First-principles data

Formula	Case	Theory	Remark	Result
clean tungsten (110) surface	reaction MoO2Cl2 → MoO2Cl* + Cl* at a full inhibitor layer of trimethoxy(propyl)silane (bound by Si(nPr)(OMe)3 → SiC5H13O2* + CH2O* + ½ H2; 2.0 per nm²), less one molecule per cell,, 1.48 nm² cell	rev-vdW-DF2//r2SCAN+rVV10	not checked against measurements; a higher saddle may lie on the way; from a constrained structure, not a true saddle; the reference layer relaxed to a lower form	ETS relative to the separated reactants -4.45 eV
amorphous Al2O3 film surface with an areal OH density of 7.2/nm²	reaction O-H* + hexyne → O-(hexyne·H)* (hexyne = 3-hexyne), 1.11 nm² cell	ωB97M-V//r2SCAN+rVV10	r2SCAN+rVV10 missed its lab check on barriers; a lower path may exist; one patch of a glass that a learned potential made; the slab has a lower form	ETS relative to the separated reactants 1.29 eV
clean copper (111) surface	reaction HfCp(NMe2)3 → Hf(C5H5)(NMe2)2* + NMe2* (HfCp(NMe2)3 = (cyclopentadienyl)tris(dimethylamido)hafnium) at a full inhibitor layer of hexafluoroacetylacetone (enol) (bound by Hhfac → C5HO2F6* + ½ H2; 2.7 per nm²), 1.48 nm² cell	r2SCAN+rVV10	not checked against measurements; from a constrained structure, not a true saddle; the inhibitors move aside, over an unknown barrier	ETS relative to the separated reactants 1.99 eV; activation energy from the adsorbed state 2.67 eV; inhibitor-induced shift in transition-state energy (inhibited minus uninhibited surface, each at its best site) 2.76 eV
amorphous SiO2 film surface with an areal OH density of 4.1/nm²	reaction O-H* + MoO2Cl2 → O-MoO2Cl* + HCl at a full inhibitor layer of pyridine (bound by pyridine → pyridine*; 2.1 per nm²), less one molecule per cell,, 1.45 nm² cell	HSE06-D3(BJ)//r2SCAN+rVV10	not checked against measurements; one patch of a glass that a learned potential made; the slab has a lower form	ETS relative to the separated reactants -0.27 eV; activation energy from the adsorbed state 0.89 eV; reaction energy before product desorption, relative to the separated reactants -0.43 eV; net reaction energy with reactants and products at infinite separation -0.14 eV